According to r2SCAN on r2SCAN+rVV10 geometries, an F atom (bonded to Hf of the surface) of reacted SiF4 (split into F3Si (on Hf and O) and F (on Hf)) on fluorinated m-HfO2(001) with 7.6 bridging F/nm² (areal coverage of 0.95 per square nanometer) (remark: one of several forms of this termination; the surface is metastable, as it has a lower form; other products may be lower) has a Bader charge of F (ground state) of -0.68 e, a Bader charge of F (with the core hole, counting its charge) of 0.04 e and an adsorbate's gain of Bader electrons with the core hole (which overstates the charge transfer) of 0.25.